Ni2RhAu in P4/mmm | r2SCAN | saturation magnetisation μ_0M_s 0.56 T | spin polarization P at the Fermi energy -54 %
triclinic C₁₅H₁₀BF₂N₃O₂ in P-1, no. 2 | r²SCAN+rVV10 shifted to the HSE06 gap | calculated E_onset − Eg 0.00 eV | direct absorption edge (α = 10 μm⁻¹) 2.24 eV | linear absorption coefficient (direct transitions, 589 nm) 0.00 per μm | ideal solar conversion efficiency of a 0.5 micron thick PV cell without phonon-assisted absorption 17.6 %
BaCrPu2N4 in Cmcm | r2SCAN | net magnetization 1.50 μ_B/atom
Na2GaBSe4 in I-4 | r2SCAN | VB1–VB2 splitting 0.66 eV
Sr6N3H2I in P-3m1 | r2SCAN | electron effective mass m* 0.96 mₑ
hexagonal magnesium platinum germanide Mg₂Pt₃Ge in P6₃/mmc, no. 194 | r2SCAN | mean Bader basin volume V_Bader of Mg 6.1 Å^3 | mean Bader basin volume V_Bader of Pt 24.2 Å^3 | mean Bader basin volume V_Bader of Ge 14.3 Å^3
tetragonal lanthanum rhodium gold arsenide La₂Rh₃AuAs₄ in P-4m2, no. 115 | r2SCAN | ΔHf -0.97 eV/atom
cubic Ti₆ZnSn intermetallic in Pm-3, no. 200 | r2SCAN (remark: metallic, and in good metals electrons carry most of the heat) | electronic contribution to the thermal conductivity at room temperature (Wiedemann–Franz law) 8.5 W/(m·K) | bulk/shear modulus ratio 1.82 | longitudinal wave velocity 5.83 km s⁻¹ | transverse acoustic velocity 3.28 km s⁻¹ | mean sound speed 3.65 km s⁻¹ | Debye temperature θD 422 K | glass limit of κ_lat 1.0 W/(m·K)